DFT results

formula, symmetry, system, theory, remark, result
Zr3Te4, R-3m, -, optB86b-vdW, doubtful: it includes the strain energy of another functional's geometry, formation energy -0.7 eV per atom
Mo2IrAl9, P312, -, PET-MAD-S 1.6 (machine-learned potential), -, bulk modulus 128 GPa
Cu3TaSe3Te, R3m, -, vdW-DF-C09, -, mean electron effective mass 0.98 electron masses
CaSrGe, F-43m, -, DFT (LDA), -, hole mass (harmonic mean over directions) 0.504 m_e
In5P2Bi3, I-4m2, -, MACE-MPA-0 (machine-learned potential), -, shear modulus (Hill average) 10.67 GPa; Young's modulus (Hill average) 29.48 GPa; elastic constant C11 55.73 GPa; elastic constant C12 28.94 GPa; elastic constant C13 37.50 GPa; elastic constant C33 53.40 GPa
HfSnO4, I-4m2, +0.8% biaxial strain in the (110) plane, vdW-DF3-opt2, -, calculated band gap 2.9 eV
Ga2Sb, P63/mmc, -, rSCAN, -, formation energy 0.2 eV per atom
InNi2Si2, I4/mmm, -, DFT-PBEsol, -, volume 15 Å³ per atom